DFT results

Q: What does HSE06 give for Ga2Se3 in C2/m?
A: The formation energy is -0.55 eV/atom.
When Ga2Se3 (phase not stated) is measured, the formation enthalpy is -406 kJ/mol, or -0.8416 eV/atom.

Q: What does r2SCAN give for LiYPd2Bi2 in P63/mmc?
A: The formation energy is -0.64 eV/atom.

Task: estimate the r2SCAN result for Ba2Cu2Se in R-3m.
Answer: formation energy -0.88 eV/atom

Q: What does r2SCAN give for HoNiP2 in I-4m2?
A: The formation energy is -1.16 eV/atom.

Task: estimate the r²SCAN+rVV10 result for K2GaAlSi2 in P-4m2.
Answer: formation energy -0.12 eV/atom

Q: What does r²SCAN+D4 give for Mo2PoO8 in P3m1?
A: The formation energy is -1.81 eV/atom.

Task: estimate the PBEsol result for Ca3CuCd5 in P-3m1.
Answer: formation energy -0.28 eV/atom

Q: What does r²SCAN+rVV10 give for Hf3Ta3CoTe2 in P-62m?
A: The formation energy is -0.32 eV/atom.

Q: What does rev-vdW-DF2 give for caesium hexafluorohafnate in P-3m1?
A: The formation energy is -3.58 eV/atom.

Q: What does r2SCAN give for LiCuF4 in Cmmm?
A: The formation energy is -2.18 eV/atom.

Task: estimate the r2SCAN result for NaSiB3 in R-3m.
Answer: formation energy -0.15 eV/atom

Q: What does r2SCAN give for orthorhombic potassium sulfocyanide?
A: The formation energy is -0.53 eV/atom.
In the lab, KSCN (Pbcm) shows a formation enthalpy of -48.62 kcal/mol (298 K).

Task: estimate the r2SCAN result for Ca5Ti2Sb6 in Pbam.
Answer: formation energy -0.94 eV/atom

Q: What does r2SCAN give for CsBa(CO3)F in P-6m2?
A: The formation energy is -2.58 eV/atom.

Task: estimate the r2SCAN result for LiSi2N3 in Cmc21.
Answer: formation energy -1.32 eV/atom

Q: What does r2SCAN give for TiMo in Imma?
A: The formation energy is -0.11 eV/atom.

Task: estimate the r2SCAN result for tripotassium nitride in R-3c (no spin).
Answer: formation energy 0.47 eV/atom

Q: What does r2SCAN give for LaAg3Al2 in P6/mmm?
A: The formation energy is -0.27 eV/atom.

Q: What does r2SCAN give for zinc indium selenide in Amm2?
A: The formation energy is -0.72 eV/atom.

Q: What does r2SCAN give for La3Cd2C in P4132?
A: The formation energy is -0.25 eV/atom.

Q: What does PBE give for LuSe3 in Cmcm?
A: The formation energy is -1.10 eV/atom.

Task: estimate the r2SCAN result for Si35BC35N in P31m.
Answer: formation energy -0.30 eV/atom

Q: What does optB86b-vdW give for schiavinatoite (NbBO4)?
A: The formation energy is -2.75 eV/atom.

Q: What does r²SCAN+rVV10 give for Ni2TaTe3 in P21/m?
A: The formation energy is -0.27 eV/atom.